With r2SCAN+rVV10, we obtain for Sb₆Te₂Se [P3̄m1, No. 164] (remark: without spin-orbit coupling) a theoretical band gap of 0.00 eV.
Calculations on Hg3FeO6 [P-1] with HSE06 yield a theoretical band gap of 2.13 eV.
Calculations on ZnB4Se3 [P-43m] with DD-r2SCANH with spin-orbit coupling yield a theoretical band gap of 0.27 eV.
With r2SCAN+rVV10, we obtain for Nd₂MnTe₇ [Cmcm, No. 63] (remark: 4f levels left out) a theoretical band gap of 0.00 eV.